Computed values

- ZnCuPt2 [R-3m], (11-20) surface plane, 5.5 Å thick layer: HSE calculated band gap 0.00 eV
- RuSeTe [P21/c], (001) surface, 12.3 Å film: GGA-PBEsol (remark: doubtful: this method may have relaxed the cell to another structure than the given one) surface energy 0.86 J/m²
- Co17Sb [P-6m2], far configuration: PET-OMat-S (machine-learned potential) interaction energy of the pair (negative for attraction) -0.016 eV
- Pd6Pt8CuMn [Cmmm]: PET-OMat-S (machine-learned potential) formation energy -0.13 eV per atom
- Au8TaZr [Cmmm]: PET-OMAD-S (machine-learned potential) shear modulus (Hill average) 29.01 GPa, Young's modulus (Hill average) 82.08 GPa, highest zone-centre vibration of the computed cell 206.3 cm⁻¹, Poisson's ratio (Hill average) 0.415, longitudinal speed of sound in a polycrystal 3.358 km/s, transverse speed of sound in a polycrystal 1.281 km/s
- Zn2MgS2Te [Imm2], (100) surface plane, 10.0 Å thick layer: GGA-PBEsol electron affinity 3.56 eV
- Al4Fe5Si [P4/mmm]: rMS-RPBEl density of states within about 0.4 eV of the Fermi level 0.780 states/eV per atom, spin polarisation near the Fermi level -49.78 %, largest spin moment on one atom 0.887 μB
- AuNi2La2 [Cmmm]: HSEsol calculated band gap 0.00 eV